Simulation summary

| compound | system | functional | remark | highest occupied level of the slab's upper half (relative to vacuum) [eV] | lowest unoccupied level of the slab's upper half (relative to vacuum) [eV] |
|---|---|---|---|---|---|
| initially bare 4H-SiC(11-20), after adsorbing 22.4 O per nm² | 1.07 nm² cell | HSE06//r2SCAN+rVV10 | a lower structure may exist; a rebuilt layer, which a real surface needn't reach; r2SCAN+rVV10 missed its lab check on level shifts | -7.86 | -4.36 |
| hydroxylated MgO (111) facet (initially 13.1 bridging OH/nm²) at a surface uptake of 2.2 HCl/nm² | 0.92 nm² cell | r2SCAN+rVV10 | - | -6.45 | -1.74 |
| H-terminated Ge(100)-(2×1) (one H on each dimer atom) after adsorption of 0.8 O per nm² | 1.28 nm² cell | r2SCAN+rVV10 | this method missed its lab check on level shifts | -4.93 | -3.55 |
| a rearranged form of amorphous HfO2 with F, after replacing 1.7 O per nm² by 2 F each | 1.20 nm² cell | r2SCAN+rVV10 | a rebuilt layer, which a real surface needn't reach; one patch of a glass that a learned potential made | -7.78 | -3.21 |
| hydroxylated α-Al2O3(1-102), with 4.1 terminal OH and 4.1 bridging OH per nm², after adsorbing 6.6 HCl per nm² | 1.22 nm² cell | r2SCAN+rVV10 | a rebuilt layer, which a real surface needn't reach; the starting surface has a lower form | -8.03 | -2.40 |
| amorphous Si2N2O functionalized with 1.7 NH2, 3.4 OH and 3.4 NH nm⁻², plus 3.4 adsorbed HF nm⁻² | 1.18 nm² cell | HSE06//r2SCAN+rVV10 | a rebuilt layer, which a real surface needn't reach; one patch of a glass that a learned potential made; the starting surface has a lower form | -6.37 | -0.77 |